Q: What does r2SCAN+rVV10 give for the reaction B-C + H2 → B-H + H-C of one molecule with one B-C bond in SiBCN (amorphous, 8 at% H, model formula Si28B24N54C8H10) (at one 1.72 Å bond picked for a low transition state, with the attacked B bonded to 1 N and 2 C, and the leaving C to 4 B at angles of 87°, 109° and 119° to the bond, before the molecule comes) (remark: the glass is a bond-switching model)?
A: The Bader charge on the attacked B atom is 1.93 e and the atoms-in-molecules (AIM) net charge of the leaving carbon is -2.48 e.

Q: What does r2SCAN+rVV10 give for the reaction B-O + H2O → B-OH + H-O of one molecule with one B-O bond in Si28B6P4O75 model of BPSG with three B and two P for every 14 Si (at one 1.38 Å bond picked as typical, with the attacked B bonded to 3 O, and the leaving O to 1 B and 1 P at an angle of 142° to the bond, in the product) (remark: the glass is a bond-switching model)?
A: The Bader charge on the attacked B atom is 2.42 e, the atoms-in-molecules (AIM) net charge of the leaving oxygen is -1.44 e, the QTAIM charge of the molecule's O atom is -1.44 e and the Bader charge q(H) of the transferred atom is 0.68 e.